| Crystal | Space group | Case | Functional | Remark | Result |
|---|---|---|---|---|---|
| Ba2MgCu3As4 | P-4m2 | neutral Cu vacancy (4-fold site), 30-atom cell | DFT (PBEsol) | - | DOS within ~0.4 eV of EF 0.317 states/eV per atom |
| GaMg₂ | P31c | Cd dopant on a Ga site (Cd(Ga)) (site 1 of 2), substituted fraction x = 1/18 | DFT (r2SCAN) | - | ΔE_sub 0.47 eV |
| ordered Cd₀.₅Hg₀.₅S | R3m | (112̄0) face, 8.3 Å thick film | SCAN | - | CBM depth below vacuum 4.64 eV |
| SrSnS2 | P21/m | - | hybrid DFT (HSE06) | - | min. internuclear distance 2.655 angstrom |
| CoIrW₆ | Pm3̄ | neutral Co vacancy defect (v(Co)), 32-atom supercell | DFT (r2SCAN) | - | mean outward relaxation of the nearest neighbours around the defect -0.029 angstrom; greatest distance moved by any host atom 0.032 angstrom |
| CaSrPbBaTe₄ | P2/m | - | DFT-LDA | doubtful | effective mass of electrons 0.25 mₑ |
| ZnPdLa₃ | C2/m | (100) face, 8.2 Å thick film | DFT (r2SCAN) | - | work function Φ 2.69 eV |
| AlPtNb₆ | Pm3̄ | - | BLYP | - | DOS within ~0.4 eV of EF 1.185 states/eV per atom |
| Bi₄Y₄LaSb | Immm | - | DFT (PBEsol) | - | average volume per atom 31.0 Å3/atom |
| SrLaAuGe | F-43m | - | DFT (r2SCAN) | - | formation energy per atom -0.82 eV/atom |
| beta-CrRbCl₃ | C2/m | (100) face, 12.0 Å thick film | HISS | not the ground state | calculated energy gap 4.33 eV |
| ordered GaAs₀.₈Sb₀.₂ | I4̄ | (100) face, 18.2 Å thick film | hybrid DFT (HSE06) | - | calculated energy gap 1.57 eV |
| Bi₂ZnF₈ | C2/m | - | DFT (PBEsol) | - | calculated energy gap 4.41 eV |
| InPtMg₂Sr | I4mm | neutral antisite In on the Pt sublattice (In(Pt)), 25-atom supercell | r2SCAN+SOC | - | DOS within ~0.4 eV of EF 0.503 states/eV per atom |
| TlHF₂ | - | slab model of the (100) surface, film thickness ~9 Å, plane indexed on the ordered lattice, Br replacing the outermost F atoms | hybrid DFT (HSE06) | - | calculated energy gap 3.23 eV |
| AgScSe₂ | P2₁2₁2₁ | - | DFT (PBEsol) | - | average volume per atom 21.3 Å3/atom |